* adsorbate-free Cu(111), C atom (bonded to H, 2 C and In; one of 3 alike) of intact adsorbed InCp, θ = 1.14 nm⁻²: RPBE ΔSCF on r²SCAN+rVV10 geometries (remark: not checked against measurements; a charge-transfer final state, so the main line may lie higher) core-level C 1s binding-energy shift (relative to C bonded to H, 2 C and In in gaseous InCp, after adding the adsorbate-free surface's work function) -0.65 eV
* adsorbate-free W(110), C atom (in C8H24N4Ta; bonded to 3 H and N; one of 8 alike) of the adsorbed product of the step Ta(NMe2)5 → Ta(NMe2)4* + NMe2*, θ = 0.88 nm⁻²: RPBE ΔSCF on r²SCAN+rVV10 geometries (remark: not checked against measurements; the product may have lower forms) C 1s BE shift (adsorbate-free surface WF added, ref. C bonded to 3 H and N in PDMAT gas) -0.23 eV